beta-gallium oxide [C2/m], Sr-for-Ga substitution, q = -1 defects on Ga(oct) sites at 1E20/cm³, excl. free-carrier scattering by HSE06 (partly with r²SCAN force constants) + T-matrix and Boltzmann transport (remark: the same calculation in r2SCAN missed its lab check on dopants that give free carriers; the defect's scattering is probably a little low) => mean phonon-defect scattering rate at 1.5 THz (force-constant perturbation only) 3.8 ns⁻¹, mean phonon-defect scattering rate at 2 THz (force-constant perturbation only) 31 ns⁻¹, mean phonon-defect scattering rate at 3 THz (force-constant perturbation only) 70 ns⁻¹, mean phonon-defect scattering rate at 4 THz (force-constant perturbation only) 92 ns⁻¹, mean phonon-defect scattering rate at 6 THz (force-constant perturbation only) 70 ns⁻¹
gallium arsenide, Ti-for-Ga substitution, charge state q = 0, spin S = 1/2, defect density 1×10²⁰ cm⁻³ by r²SCAN + T-matrix and Boltzmann transport (remark: this method missed its lab check; leaves out scattering by the defect's spin or reorientation) => mean phonon-defect scattering rate at 0.5 THz (force-constant perturbation only) 0.068 ns⁻¹, mean phonon-defect scattering rate at 1 THz (force-constant perturbation only) 1.4 ns⁻¹, mean phonon-defect scattering rate at 1.5 THz (force-constant perturbation only) 13 ns⁻¹, mean phonon-defect scattering rate at 2 THz (force-constant perturbation only) 73 ns⁻¹, mean phonon-defect scattering rate at 3 THz (force-constant perturbation only) 34 ns⁻¹, mean phonon-defect scattering rate at 4 THz (force-constant perturbation only) 2.6 ns⁻¹
zinc-blende InP [F-43m], interstitial Na, charge +1, no free-carrier scattering, 1e20 defects/cm³ by PBEsol (partly with r²SCAN force constants) + T-matrix and Boltzmann transport (remark: the same calculation in r2SCAN missed its lab check on dopants that give free carriers; the defect's scattering is probably a little low) => mean phonon-defect scattering rate at 0.5 THz (force-constant perturbation only) 0.023 ns⁻¹, mean phonon-defect scattering rate at 1 THz (force-constant perturbation only) 0.73 ns⁻¹, mean phonon-defect scattering rate at 1.5 THz (force-constant perturbation only) 12 ns⁻¹, mean phonon-defect scattering rate at 2 THz (force-constant perturbation only) 63 ns⁻¹, mean phonon-defect scattering rate at 3 THz (force-constant perturbation only) 17 ns⁻¹
α-alumina [R3̄c], Sc-for-Al substitution, q = -1, 1 unpaired spin, defect density 1e20 cm⁻³, without phonon-carrier scattering by HSE06 (partly with r²SCAN force constants) + T-matrix and Boltzmann transport (remark: the same calculation in r2SCAN missed its lab check on dopants that give free carriers; the defect's scattering is probably a little low; leaves out scattering by the defect's spin or reorientation) => mean phonon-defect scattering rate at 2 THz (force-constant perturbation only) 0.95 ns⁻¹, mean phonon-defect scattering rate at 3 THz (force-constant perturbation only) 5.4 ns⁻¹, mean phonon-defect scattering rate at 4 THz (force-constant perturbation only) 21 ns⁻¹, mean phonon-defect scattering rate at 6 THz (force-constant perturbation only) 140 ns⁻¹, mean phonon-defect scattering rate at 8 THz (force-constant perturbation only) 120 ns⁻¹, mean phonon-defect scattering rate at 12 THz (force-constant perturbation only) 130 ns⁻¹